Calculated properties

Within a mean-field microkinetic model on r2SCAN+rVV10//rev-vdW-DF2 (worse than guessing on published processes), three-step thermal Ru ALD (Ru(DMBD)(CO)3 → O3 → H2) on Ru(10-11) (doses: 10 Pa for 2 s then 100 Pa for 10 s then 100 Pa for 10 s, with 5 s purges, dmbd: 2,3-dimethylbutadiene) (remark: this model missed its lab check; the precursor already loosens a ligand as it lands; the model has no sink for the precursor's carbon, so any that stays limits growth; saturation is unsure, as dense layers rebuild the surface) is found to have a bottom of the ALD process temperature window, scan of 50–400 °C of 75 °C.
Within a mean-field microkinetic model on rev-vdW-DF2 (worse than guessing on published processes), the Ir(hfac)(CO)2/O3/H2 thermal ALD process for Ir on Ir(111) (doses: 10 Pa for 2 s then 100 Pa for 10 s then 100 Pa for 10 s, with 5 s purges, hfac: hexafluoroacetylacetonate) (remark: this model missed its lab check; the model has no sink for the precursor's carbon, so any that stays limits growth; the precursor may go on decomposing, so the real window may end far lower; the film may be impure) is found to have a bottom of the ALD process temperature window, scan of 50–400 °C of 150 °C.